one Fe atom on a freestanding ML h-BN membrane with a double-vacancy (DV) defect, where it lands by r²SCAN+rVV10 -> electrons lost by Fe according to Bader charge analysis 1.02 e, μ_Fe (Hirshfeld) 3.47 Bohr magnetons, N↑ − N↓ 4 Bohr magnetons, r_min(Fe–N) 1.89 angstrom, r_min(Fe–B) 2.13 angstrom